Calculated properties

HSE06 on r²SCAN geometries predicts that an O atom (bonded to 2 In and 2 Zn; 2.95 Å from the defect) at interstitial H (charge -1; as a hydroxyl; nearest metals Zn at 2.4 Å, Ga at 2.4 Å, Zn at 2.7 Å, In at 3.1 Å and In at 3.3 Å) in am-InGaZnO₄ (remark: such values missed their lab check; a learned potential made the glass; metals trap two of the electrons, and in HSE06 such forms are almost never as stable as charge +1; includes a lasting rearrangement of the glass) has a ¹⁷O quadrupolar coupling constant C_Q of -3.05 MHz.
r2SCAN gives an O atom (bonded to 1 Ga and 3 Zn at 1.85 to 2.09 Å) in amorphous oxide of Ga and Zn in the atomic ratio 1:5 (defect-free, quenched sample 1) (remark: such values missed their lab check; a learned potential made the glass) a ¹⁷O quadrupolar coupling constant C_Q of 1.48 MHz and an electric field gradient asymmetry parameter of 0.48.
HSE06 on r²SCAN geometries gives an O atom (neighbours In at 2.02 Å (which has 4 O), In at 2.06 Å (6 O), In at 2.22 Å (6 O); 3.05 Å from the defect) at an O vacancy holding one H (charge +1; as H on metal; the missing O was bonded to 3 In and 1 Ga; nearest metals Ga at 1.8 Å, In at 2.3 Å, In at 2.4 Å, In at 2.8 Å and In at 3.7 Å) in amorphous oxide of In and Ga in the atomic ratio 3:1 (remark: such values missed their lab check; a learned potential made the glass) a ¹⁷O quadrupolar coupling constant C_Q of 5.84 MHz and an electric field gradient asymmetry parameter of 0.22.
LAK on r²SCAN geometries gives an O atom (bonded to 1 Ga and 2 Zn; 3.91 Å from the defect) at an O vacancy (charge 0; the missing O was bonded to 1 In, 1 Ga and 2 Zn; nearest metals In at 1.5 Å, Zn at 2.2 Å, Zn at 2.3 Å, Ga at 2.7 Å and Zn at 3.5 Å) in amorphous In-Ga-Zn oxide (In:Ga:Zn = 1:1:2) (remark: such values missed their lab check; a learned potential made the glass) a ¹⁷O quadrupolar coupling constant C_Q of 4.49 MHz.
r2SCAN predicts that an O atom (bonded to 1 In and 2 Ga; 3.07 Å from the defect) at interstitial H (charge -1; as a hydroxyl; nearest metals Ga at 2.4 Å, In at 2.7 Å, In at 2.8 Å, Ga at 3.1 Å and Zn at 3.4 Å) in amorphous In-Ga-Zn oxide (In:Ga:Zn = 1:3:2) (remark: such values missed their lab check; a learned potential made the glass; metals trap two of the electrons, and in HSE06 such forms are almost never as stable as charge +1) has a ¹⁷O quadrupolar coupling constant C_Q of 5.47 MHz and an electric field gradient asymmetry parameter of 0.28.
LAK on r²SCAN geometries gives an O atom (bonded to 4 In at 2.09 to 2.29 Å) in amorphous In-Ga-Zn oxide (In:Ga:Zn = 2:1:1) (defect-free, quenched sample 6) (remark: such values missed their lab check; a learned potential made the glass) a ¹⁷O quadrupolar coupling constant C_Q of -1.66 MHz.
r2SCAN predicts that an O atom (bonded to 3 In at 2.14 to 2.20 Å) in amorphous 10:1:1 indium-gallium-zinc oxide (defect-free, quenched sample 1) (remark: such values missed their lab check; a learned potential made the glass; the sign means little, as η is near 1) has a ¹⁷O quadrupolar coupling constant C_Q of -1.98 MHz and an electric field gradient asymmetry parameter of 1.
r2SCAN gives an O atom (bonded to 1 In and 3 Zn; 3.13 Å from the defect) at an O vacancy (charge 0; the missing O was bonded to 1 In and 3 Zn; nearest metals In at 1.7 Å, Zn at 1.7 Å, Zn at 1.7 Å, Zn at 2.6 Å and Zn at 3.3 Å) in amorphous oxide of In and Zn in the atomic ratio 1:1 (remark: such values missed their lab check; a learned potential made the glass) a ¹⁷O quadrupolar coupling constant C_Q of -1.43 MHz and an electric field gradient asymmetry parameter of 0.47.
LAK on r²SCAN geometries gives an O atom (bonded to 4 In at 2.15 to 2.28 Å) in amorphous 5:1:3 indium-gallium-zinc oxide (defect-free, quenched sample 3) (remark: such values missed their lab check; a learned potential made the glass) a ¹⁷O quadrupolar coupling constant C_Q of 0.86 MHz.
HSE06 on r²SCAN geometries gives an O atom (bonded to 2 In and 1 Ga; 2.60 Å from the defect) at an O vacancy holding one H (charge -1; as H on metal; the missing O was bonded to 3 In and 1 Zn; nearest metals In at 1.7 Å, In at 2.1 Å, In at 2.5 Å, In at 2.7 Å and Zn at 3.7 Å) in amorphous In-Ga-Zn oxide (In:Ga:Zn = 3:1:2) (remark: such values missed their lab check; a learned potential made the glass; it may ionize in a larger cell; metals trap two of the electrons, and in HSE06 such forms are almost never as stable as charge +1) a ¹⁷O quadrupolar coupling constant C_Q of 5.29 MHz.
r2SCAN predicts that an O atom (bonded to 3 In at 2.03 to 2.10 Å) in am-In₂O₃ (defect-free, quenched sample 2) (remark: such values missed their lab check; a learned potential made the glass) has a ¹⁷O quadrupolar coupling constant C_Q of 6.00 MHz and an electric field gradient asymmetry parameter of 0.27.
LAK on r²SCAN geometries predicts that an O atom (bonded to 1 In and 2 Ga; 2.94 Å from the defect) at interstitial H (charge -1; as H on metal; nearest metals In at 1.8 Å, Ga at 2.7 Å, In at 2.9 Å, Ga at 3.3 Å and Ga at 3.7 Å) in amorphous 2:2:1 indium-gallium-zinc oxide (remark: such values missed their lab check; a learned potential made the glass; usually not the lowest form at this charge; includes a lasting rearrangement of the glass) has a ¹⁷O quadrupolar coupling constant C_Q of 5.21 MHz.